Calculated properties

Crystal, Symmetry, Case, Functional, Remark, Result
bare (100)-oriented silicon surface with asymmetric dimers in a primitive (2×2) pattern, -, "Al atom (bonded to 3 C, and to Si of the surface) of intact adsorbed AlEt3, coverage 0.85 × 10¹⁴ cm⁻²", PBEsol ΔSCF on r2SCAN+rVV10 geometries, "its lab check passed, but had no case like this; its calibration, in a metal, may not carry over; at best metastable, as a reacted form is lower", Al 2p3/2 XPS binding energy referred to the vacuum level of the surface before adsorption and calibrated to a single measured peak 76.56 eV
complex formation step [IrCl₅(H₂O)]²⁻ + Cl⁻ ⇄ [IrCl₆]³⁻ + H₂O in aqueous medium, -, -, ωB97M-V/SMD//B3LYP-D4 with 12 explicit outer waters, this method missed its lab check; the method's mean absolute error on like measurements is 1.8 log units, common logarithm of the equilibrium binding constant at 25 °C -6.7; ΔG°_rxn(25 °C) 38.4 kJ mol⁻¹
amorphous In-Zn oxide (In:Zn = 1:1), -, "O atom (bonded to 1 In and 3 Zn; 3.32 Å from the defect) at interstitial H (charge +1; as a hydroxyl; nearest metals Zn at 2.2 Å, Zn at 2.3 Å, In at 2.4 Å, Zn at 2.8 Å and In at 2.9 Å)", LAK on r2SCAN geometries, such values missed their lab check; a learned potential made the glass, oxygen-17 quadrupolar coupling C_Q -1.60 MHz
trivalent Si center back-bonded to two Si atoms and one O atom near the interface of Si(001)/SiO₂/HfO₂, -, "0.6 Å into the Si from interface 1, the upper (001) face of Si against SiO2, total charge 0, reaction: Si-H + HF → Si-F + H2", hybrid DFT (HSE06), one path at one site in one model; not checked against measurements, forward activation energy 0.79 eV; reverse energy barrier 2.67 eV; energy of reaction (final minus initial state) -1.88 eV
Mo(C₆H₆)₂ adsorbed on the Mo (111) facet, -, -, r2SCAN+rVV10//rev-vdW-DF2, the same calculation in rev-vdW-DF2 missed its lab check on binding energies, harmonic free energy of adsorption at 10 Pa and 200 °C -0.58 eV; harmonic free energy of adsorption at 10 Pa and 300 °C -0.32 eV; harmonic free energy of adsorption at 10 Pa and 400 °C -0.07 eV
aqueous reaction H2O + [B(OH)3(OSiH3)]⁻ → [B(OH)4]⁻ + SiH3(OH), -, "1 M in pure H2O, no dissociation, no explicit solvent waters", LC-ωPBE-D3(BJ)/SMD//B3LYP-D4, checked against only a few measurements, free energy of reaction ΔGr (T = 25 °C) 6.3 kJ mol⁻¹
monoclinic HfO₂, -, "oxygen–oxygen defect pair (Oᵢ–Oᵢ), charge -2, C1 symmetry, local vibrational mode: the only one, mainly a stretch of O-O", DFT (r2SCAN), "its lab check passed, but had no case like this", harmonic isotopic frequency shift on replacing ¹⁶O with ¹⁸O at both O sites of the defect -52.8 cm-1
the gas-phase ion-pair formation e⁻ + S(O)H → SH⁺ + O⁻ + e⁻, -, -, B2GP-PLYP-D3(BJ)//ωB97X-D3(BJ), not checked against measurements, minimum energy thermochemically required for the reaction at 0 K 13.00 eV
wurtzite Al0.75Sc0.25N with Si on 2.08% of the cation sites and C on 2.08% of the anion sites, -, "stress-free, one quasi-random Al35Sc12SiCN47 cell", hybrid DFT (HSE06), -, static relative permittivity εr normal to c at constant strain 8.99; static relative permittivity εr along c at constant strain 12.13
amorphous SiO₂ surface bearing 4.1 OH groups per nm², -, "RuO4 adsorbed on a full inhibitor layer of HCOOH (bound by HCOOH + OH* → CHO2* + H2O; 4.1 per nm²), 10 Pa gas pressure, 1.45 nm² cell", transition-state theory on ωB97M-V//r2SCAN+rVV10, not checked against measurements; one patch of a glass that a learned potential made; the slab has a lower form; with estimated vibrations, "common logarithm of the fraction of sites occupied by the intact molecule at equilibrium at 250 °C, disregarding reactions -5.7"
wurtzite Ga₀.₇₅Sc₀.₂₅N with 2.08% Lu on the cation sublattice, -, "fully relaxed, one Ga₃₅Sc₁₂LuN₄₈ SQS, uniform switching through the layered hexagonal (P6_3/mmc) structure", r2SCAN+rVV10, -, "mean anion displacement between the two polarization states, relative to the cations 1.209 Å; path-averaged effective charge of an anion -3.00 e"
breakdown of CCHCHCHCCCH₂CO already adsorbed on rhodium (211) into CH₂CCCHCHCHC* and CO*, -, -, rev-vdW-DF2, this method missed its lab check, reaction barrier measured from the adsorbed reactant 0.36 eV
breakdown of CHCCHCCCHCO already adsorbed on ruthenium (101̄1) into CHCCHCCCH* and CO*, -, -, rev-vdW-DF2, -, "stretched C–C distance of the dissociating bond in the transition state 1.56 Å; imaginary frequency of the transition state (magnitude, rigid slab) 123 cm-1; net charge on the adsorbate at the saddle point (Bader partitioning) -1.32 e; ZPE difference between transition state and initial state -0.05 eV"
Si_C near the interface of SiO₂ with the polar (0001) and (000-1) faces of 4H-SiC, -, "distance 0.4 Å into the 4H-SiC layer from interface 2, 4H-SiC C-face (0001̄) / SiO₂, site with 4 bonds to Si", hybrid DFT (HSE06), one site in one model; one charge is only metastable; includes a wider rearrangement of the stack; this method missed its lab check, "+2/+1 CTL referenced to the 4H-SiC VBM -1.06 eV; +2/+1 transition level below the CBM of 4H-SiC 4.19 eV; thermodynamic charge-state transition energy (+2/+1) measured from the valence band top of amorphous SiO₂ 1.30 eV; separation between the amorphous SiO₂ conduction-band edge and the +2/+1 trap level, EC − Et 6.18 eV"
hexagonal La2O3, P-3m1, "Al on La's site next to interstitial O, in its lowest form at each charge", DD-r2SCAN, the supercell may bias an open shell's anisotropy; not checked against measurements, "linear strain dependence of the formation energy under in-plane biaxial tension on (001), defect charge +1, Fermi level pinned at the valence band edge 217 meV/%; strain derivative of the defect formation energy for uniaxial stress along [100] (tensile strain positive), charge state +1, EF at the VBM, minimum over defect orientations -37 meV/%; maximum strain derivative of the defect formation energy over orientations, uniaxial tension along [100], charge state +1, Fermi level at the VBM 86 meV/%"
"substrate-free Hf₀.₅Zr₀.₅O₂ film 5 cation layers thick, cut parallel to the (111) plane of the monoclinic P21/c crystal", -, "Hf/Zr in alternate layers, double-sided adsorption, 6 H₂O per side, cell area 49 Å²", r2SCAN+rVV10, not checked against measurements; some molecules are loosely bound and turn easily; sensitive to the arrangement of H; the k-mesh can miss a band edge, bulk-based electron affinity of the surface with the higher vacuum level 1.87 eV; bulk-based EA of the surface with the lower E_vac 1.83 eV
CuAu-I ordered InGaAs₂, "P4̄m2, No. 115", "arsenic antisite on the indium site (AsIn), In and Ga in alternate (001) planes (the real alloy is mostly random), charge +2, atom: Ga with 4 As at 2.45 to 2.57 Å, 4.2 Å from the defect", DFT (r2SCAN), -, Ga Bader charge q (ground state) 0.67 e; defect-induced change in the Bader charge on gallium -0.01 e
"HI on clean NiSi(010) (Pnma setting, b the shortest axis)", -, "molecular adsorbate, areal density 0.89 nm⁻²", rev-vdW-DF2, "the thin slab distorts; at best metastable, as a reacted form is lower in r2SCAN+rVV10", minimum I-Ni distance between adsorbate I and surface Ni 2.66 Å
gas-phase dissociation InH(OiPr)⁺ → In(OiPr) + H⁺, -, -, ωB97M-V//ωB97X-D3(BJ), not checked against measurements, 0 K dissociation energy 7.66 eV
"loss of a C atom from COH* to the N/Ti-terminated TiN(100) surface, leaving OH* + C*", -, -, harmonic transition-state theory on RPBE//rev-vdW-DF2, -, base-10 logarithm of the forward reaction rate constant in s⁻¹ at 200 °C 8.8; base-10 logarithm of the forward reaction rate constant in s⁻¹ at 300 °C 9.5; base-10 logarithm of the forward reaction rate constant in s⁻¹ at 400 °C 10.0; base-10 logarithm of the per-site reverse rate constant in s⁻¹ at 300 °C and unit coverages 2.1
SnF₂ + F⁺ + 2e⁻ channel in the electron ionization of gas-phase SnF₃, -, -, r2SCAN-D4//ωB97X-D3(BJ), not checked against measurements, minimum energy thermochemically required for the reaction at 0 K 20.31 eV
gas-phase reaction [Zr(SiH3)4]2 → 2 Zr(SiH3)4, -, -, r2SCAN-D4//PBE0-D3(BJ), "not checked against measurements; a species has a lower, rearranged form", ΔH_diss at 298 K 434.3 kJ mol⁻¹
a-Ga-Zn-O (cation ratio Ga:Zn = 1:1), -, "Zn atom (neighbours O at 1.95, 2.00, 2.07 and 2.14 Å; nearest metal Ga at 2.98 Å; 4.01 Å from the defect) at an O vacancy (charge +1; the missing O was bonded to 2 Ga and 1 Zn; nearest metals Ga at 1.5 Å, Ga at 2.0 Å, Zn at 2.1 Å, Ga at 3.3 Å and Ga at 3.4 Å)", LAK on r2SCAN geometries, not checked against measurements; a learned potential made the glass; the isotropic part lacks core polarization; this form is never the stable one in HSE06, isotropic part of the ⁶⁷Zn hyperfine interaction 10.0 MHz; zinc-67 principal hyperfine parameter A of smallest magnitude 9.2 MHz; zinc-67 principal hyperfine parameter A of intermediate magnitude 9.5 MHz; ⁶⁷Zn hyperfine principal value (largest in magnitude) 11.4 MHz
gaseous SiI3, -, name: triiodosilyl radical, ωB97M-V//ωB97X-D3(BJ), -, weight of I-centered 5p orbitals in the vertical-ionization hole orbital 49 %; weight of Si-centered 3p orbitals in the vertical-ionization hole orbital 30 %; weight of Si-centered 3s orbitals in the vertical-ionization hole orbital 18 %; hole-orbital RMS radius (vertical ionisation) 2.3 Å
pseudomorphic Al0.25Ga0.75N on GaN(0001), -, Ga atom (bonded to 4 N at 1.89 to 2.34 Å and 1 H at 1.94 Å; bonded to the added H; 3.4 Å into the Al0.25Ga0.75N from the interface at the Ga face (0001) of GaN) at interstitial H (charge +1; 5.4 Å into the Al0.25Ga0.75N from the interface at the Ga face (0001) of GaN) in a stack, PBEsol ΔSCF on HSE06 geometries, atoms' shifts narrowly missed their lab check; one small model of the interface; the alloy is an ordered stand-in; includes this model's interface dipole, "ΔBE(Ga 2p) vs. the interior average of defect-free GaN 1.14 eV; initial-state contribution to the Ga 2p core-level shift relative to the mean line position inside defect-free GaN 1.25 eV; Ga 2p CLS, final-state term (zero at the mean line inside defect-free GaN) -0.11 eV"
gas-phase dissociation Zn(EtCp)2 → Zn(EtCp) + EtCp, -, -, PBE0-D3(BJ)//ωB97X-D3(BJ), not checked against measurements, energy required to break the bond at T = 0 K 2.47 eV
Zr, "P6₃/mmc, No. 194", Ge_Zr at the (0001) I2 stacking fault, DFT (r2SCAN), this method missed its lab check, "change in fault energy per 1% of sites, estimated for a dilute random solid solution -21.5 mJ/m²"
aqueous [Co(C2H3O2)(OH)(H2O)4], -, "octahedral, quartet, ligand bound by 1 carboxyl O; ligand, in any protonation state: acetate", B3LYP-D4/C-PCM with no outer waters, -, Co–O(carboxyl) bond length 2.094 Å; cobalt–hydroxide bond length 1.951 Å; shortest Co–OH2 bond length 2.185 Å; maximum Co–O(water) bond length 2.230 Å
gaseous SiCpH3, -, name: (cyclopentadienyl)silane, ωB97M-V//ωB97X-D3(BJ), the ion is at best metastable, Si 3p AO contribution to the excess-electron MO (optimized anion) 47 %; C 2p AO contribution to the excess-electron MO (optimized anion) 33 %; Si 3s AO contribution to the excess-electron MO (optimized anion) 12 %; H 1s AO contribution to the excess-electron MO (optimized anion) 6 %; RMS radius of the excess-electron orbital in the relaxed anion 2.3 Å
Al₈Mo₃, "C2/m, No. 12", "interstitial aluminum (Alᵢ), β = 101°", DFT-PBEsol, not checked against measurements, "E_f,eff (300 °C, stoichiometric composition) 3.81 eV"
CuCl₂(001), -, "reaction Cu* + TMEDA(g) → Cu(TMEDA)* (TMEDA = tetramethylethylenediamine) at a top Cu atom (originally bonded to 4 Cl), in-plane supercell area: 1.67 nm2", RPBE//r2SCAN+rVV10, not checked against measurements; a lower magnetic state may exist; a state may be metastable; its electronic state is in doubt, ΔE of ligand uptake 0.34 eV
cubic ZrN, -, -, RPBE, not checked against measurements, "total Fermi surface area, summed over both spins 45.1 Å⁻²; Fermi velocity averaged over the Fermi surface 10.2 ×10⁵ m/s; density of states at the Fermi level 0.345 states/(eV atom)"